Calculated properties

Calculations on an O atom (neighbours Ga at 1.89 Å (which has 5 O), Zn at 1.99 Å (4 O), Zn at 2.06 Å (4 O), Ga at 2.10 Å (5 O); 2.58 Å from the defect) at an O vacancy holding two H (charge +1; as two H on metals; the missing O was bonded to 2 In, 1 Ga and 1 Zn; nearest metals Ga at 2.1 Å, In at 2.2 Å, Zn at 2.3 Å, In at 2.5 Å and Zn at 3.2 Å) in InGaZnO4 (amorphous) with LAK on r2SCAN geometries (remark: a learned potential made the glass; the structure isn't a minimum in HSE06; this form is never the stable one in HSE06) yield a Fermi contact coupling A_iso of ¹⁷O of -31.1 MHz, a ¹⁷O hyperfine tensor eigenvalue closest to zero of -16.3 MHz, an intermediate-magnitude principal component of the oxygen-17 hyperfine interaction of -16.5 MHz and a principal ¹⁷O HFCC (largest in magnitude) of -60.4 MHz.